NbTiZr2N4 in No. 99, (110) surface, 8.9 Å thick by vdW-DF3-opt2 -> E_vac − E_F 2.95 eV
Sc2SbSe in No. 187 by HISS -> DOS within ~0.4 eV of E_F 0.335 states/eV per atom
AlCo8 in No. 139, (001) surface, 3.5 Å thick by PBEsol -> E_vac − E_F 4.65 eV
Hf4TiSSe9 in Cm, sheet, 1 layer by r2SCAN+D3(BJ) -> ΔH_f -1.44 eV atom⁻¹
AlCuCo in No. 156, Pt_Cu, 11.1% Pt doping by PBEsol -> DOS within ~0.4 eV of E_F 0.838 states/eV per atom, near-E_F spin polarization -37.37 %, cell spin magnetic moment 8.696 μB, highest spin magnetic moment among all atomic sites 0.994 μB
In4Rh3 in No. 166, neutral v_In (7-fold site), 28-atom supercell, Rh-rich conditions by PET-OMat-S (machine-learned potential) -> defect formation enthalpy ΔH_f 1.61 eV
Al4Ni2Co3Ru3 in No. 10 by r²SCAN -> total magnetic moment per atom 0.31 μ_B/atom
In2GaAsSb2 in I-4m2, neutral Sb vacancy, 30-atom cell by PBEsol -> theoretical widest gap in the density of states around E_F 0.354 eV, theoretical energy separation between the highest filled and lowest empty states 0.000 eV
Sr2InReO6 in P21/c, (010) surface, 8.6 Å film by PBEsol -> DOS within ~0.2 eV of E_F 0.307 states/eV per atom, near-E_F spin polarization 88.86 %, highest spin magnetic moment among all atomic sites 1.215 μB
Pd4SrSi4 in No. 87, (101) surface, 8.0 Å thick by r²SCAN -> theoretical VBM–CBM gap 0.00 eV
thortveitite-type Sc2Ge2O7 in No. 12, Be_Ge, sublattice concentration 1/6 by PBEsol -> cell spin magnetic moment 2 μB, highest spin magnetic moment among all atomic sites 0.377 μB
Co2NbTe3 in No. 11, sheet, number of layers: 1 by HSEsol -> theoretical VBM–CBM gap 0.00 eV